Within DFT-r2SCAN, a substitutional Ir impurity at the Sb site in Y3SbO7 (No. 63) (1 in every 4 substituted) is found to have a M_tot per cell of 2 μB and a maximum local spin moment of 1.040 μB.

Within HISS, the (100) surface plane of TaTi (No. 65) (slab thickness = 9.3 Å) is found to have a calculated electronic band gap of 0.00 eV.

The (010) surface plane of CaSr2P4 (No. 43) (slab thickness = 4.3 Å) was studied in DFT (LDA), where its EA equals 2.11 eV.

Within DFT-PBEsol, CuCa2S3 (No. 12) is found to have an electronic DOS in a window of about ±0.4 eV centered on the Fermi energy of 0.130 states/eV per atom.

Ir5Mo (No. 12) was studied in PET-MAD-S 1.6 (machine-learned potential), where its wavenumber of the lowest-lying optical phonon at the Brillouin zone centre (negative if imaginary) equals 110.2 cm-1.

A substitutional Y impurity at the La site in PdLaSi (No. 198) (1 in every 8 substituted) was studied in DFT-HSE06, where its electronic DOS in a window of about ±0.4 eV centered on the Fermi energy equals 0.399 states/eV per atom.

Within SOGGA, La3NPBi (No. 11) is found to have a calculated electronic band gap of 0.00 eV.

The (10-10) surface plane of Ga2Co2Ge (No. 164) (slab thickness = 3.4 Å) was studied in HISS+SOC (remark: doubtful: the cells may be in different spin or electronic states, so their differences needn't come from the stated change), where its work function Φ equals 4.46 eV.

Within PET-OMat-S (machine-learned potential), ZrV2N4 (Cmcm) is found to have an ω_max(Γ) of the simulation cell of 672.9 cm-1.

Within DFT-r2SCAN, a neutral Ru-on-W antisite in RuWO4 (No. 65) (24-atom supercell) is found to have an electronic DOS in a window of about ±0.4 eV centered on the Fermi energy of 0.451 states/eV per atom.

A substitutional Sn impurity at the As site in Sc3As2Se (No. 12) (1 in every 10 substituted) was studied in MACE-MPA-0 (machine-learned potential), where its ΔE_sub equals 2.13 eV.

Within DFT-r2SCAN, a substitutional Cd impurity at the In site (site 2 of 2) in GaIn2P3 (No. 4) (1 in every 8 substituted) is found to have a ΔE_sub of 1.15 eV.

Within DFT (LDA), the (101) surface plane of Sn2Rh2Sr (No. 139) (slab thickness = 4.1 Å) (remark: doubtful) is found to have a work function Φ of 4.35 eV.

Within DFT-r2SCAN, FrMnSb (P4/nmm) is found to have a lattice parameter along the a axis of 4.777 Å and a unit cell dimension c of 9.439 Å.

A substitutional Ge impurity at the C site (site 2 of 4) in Al4Nb7TiC4 (No. 156) (6.25% Ge substitution) was studied in DFT-r2SCAN, where its electronic DOS in a window of about ±0.4 eV centered on the Fermi energy equals 0.352 states/eV per atom.

A substitutional Ag impurity at the Zn site (site 2 of 3) in Zn3Ca5 (No. 69) (1 in every 12 substituted) was studied in DFT-PBEsol, where its electronic DOS in a window of about ±0.4 eV centered on the Fermi energy equals 0.891 states/eV per atom.